Computed values

- Mg-Ga-Sn compound Mg4GaSn (space group P4/mmm, tetragonal): OFR2 (remark: doubtful: it includes the strain energy of another functional's geometry) enthalpy of formation -0.16 eV per atom
- Rh-Ni-Ga compound Rh3NiGa2 (space group P4/mmm, tetragonal): HSE06 hybrid DFT (remark: doubtful: it includes the strain energy of another functional's geometry) enthalpy of formation -0.70 eV per atom
- Fe-Pt-Pd-Ni compound FePt2Pd2Ni3 (space group P2/m, monoclinic): r2SCAN+rVV10 enthalpy of formation -0.08 eV per atom
- Cu2InSe2S (space group Cc): r2SCAN meta-GGA enthalpy of formation -0.48 eV per atom